Simulation summary

[r2SCAN] Ir2PtZn6 (P6/mmm): real dielectric function ε1(633 nm) = -6.7, imaginary relative permittivity (2nk) at 633 nm = 12
[r2SCAN] Ca3Ga2Sn2 (Immm): C11 = 113 GPa, C12 = 17.2 GPa, C13 = 26.8 GPa, C22 = 76.1 GPa, C23 = 19.2 GPa, C33 = 102 GPa
[r2SCAN+rVV10] KLiThBr6 (P-31c): energy separation ΔE to the next valence band = 0.00 eV
[r2SCAN] Y5Ir2 (C2/c): formation enthalpy = -0.69 eV per atom
[r2SCAN] Y4Pt2In5 (P2/m): closest Pt–Pt contact distance = 2.86 Å, nearest-neighbour bond length d(Y–Pt) = 2.86 Å, nearest-neighbour bond length d(Pt–In) = 2.89 Å, closest In–In contact distance = 2.98 Å
[r2SCAN+rVV10] UCl2F2 (C2/m): U local moment = 1.54 μ_B
[r2SCAN] Cs3NaCa2F9 (P-3m1): volume per atom = 18.5 A^3/atom
[HSE06] CsMnIn2Cl5 (I4/mcm): computed smallest valence-to-conduction band separation at the same k-point = 3.34 eV
[r2SCAN+rVV10] Rb5PtO2Se (P4/mmm): formation enthalpy = -1.15 eV per atom
[r2SCAN] SrCu2Zn2 (I4/mmm): interband part of Im ε(ω) at a photon energy of 3 eV = 5.7, interband part of Im ε(ω) at a photon energy of 5 eV = 2.8
[r2SCAN] LaY (Pmmn): volume per atom = 35.4 A^3/atom
[r2SCAN] Sc2ZrGaC (P4/mmm): real dielectric function ε1(633 nm) = 17, imaginary relative permittivity (2nk) at 633 nm = 20
[r2SCAN+rVV10] La8Ir3Te4S (R-3m): CIELAB lightness L* = 66, a* (CIELAB colour) = -3, CIELAB b* = -9, CIELAB chroma C* = 9
[r2SCAN] SrMoO3(HAsO4)·H2O (C2/c): C11 = 63.4 GPa, C12 = 18.2 GPa, C13 = 23.3 GPa, C22 = 93.1 GPa, C23 = 43.7 GPa, C33 = 71.3 GPa
[r2SCAN] Pt2SnSe3 (P-3m1): tin electric field gradient (Vzz) = -6.02 ×10²¹ V/m², electric field gradient asymmetry η at the tin nucleus = 0.00, selenium electric field gradient (Vzz) = -6.49 ×10²¹ V/m², electric field gradient asymmetry η at the selenium nucleus = 0.99
[r2SCAN+rVV10] Ba3GaO (Pm-3m): density of electronic states at εF = 0.70 per eV per atom